{"compound": "pristine Ru(0001)", "system": "RuO4 adsorbed on a full inhibitor layer of aniline (bound by aniline → C6H6N* + ½ H2; 1.9 per nm²), cell footprint 1.57 nm²", "method": "transition-state theory on optB88-vdW//r2SCAN+rVV10", "remark": "not checked against measurements; with estimated vibrations", "Arrhenius activation energy for molecular desorption (250 °C) [eV]": 4.17, "log10 of the rate coefficient for molecular desorption in s⁻¹ at 150 °C": -32.5, "log10 of the rate coefficient for molecular desorption in s⁻¹ at 250 °C": -22.9, "log10 of the rate coefficient for molecular desorption in s⁻¹ at 350 °C": -16.5}
{"compound": "a-Si3N4 with an areal density of 4.3 per nm² for NH2 and 4.3 per nm² for NH", "system": "Mo(CO)6 adsorbed on a full inhibitor layer of HCOOH (bound by HCOOH + NH2* → CHO2* + NH3; 4.3 per nm²), less one molecule per cell,, cell footprint 1.16 nm²", "method": "transition-state theory on ωB97M-V//r2SCAN+rVV10", "remark": "not checked against measurements; one patch of a glass that a learned potential made; the slab has a lower form; with estimated vibrations", "Arrhenius activation energy for molecular desorption (250 °C) [eV]": 0.60, "log10 of the rate coefficient for molecular desorption in s⁻¹ at 150 °C": 9.3, "log10 of the rate coefficient for molecular desorption in s⁻¹ at 250 °C": 10.6, "log10 of the rate coefficient for molecular desorption in s⁻¹ at 350 °C": 11.6}